[DFT-r2SCAN] amorphous InGaZnO4, O atom (bonded to 2 In and 2 Zn; 2.58 Å from the defect) at interstitial H (charge -1; as H on metal; nearest metals Ga at 1.8 Å, In at 2.0 Å, Zn at 2.3 Å, Ga at 2.9 Å and In at 3.2 Å) (remark: not checked against measurements; a learned potential made the glass; usually not the lowest form at this charge; includes a lasting rearrangement of the glass; without the cell's charged background, about 0.2 eV higher per unit of positive charge; with the core hole its sign may differ): initial-state O 1s core-level binding energy shift relative to the O average in the defect-free film = 0.12 eV, defect-induced initial-state shift in the O 1s binding energy of the same atom = -0.38 eV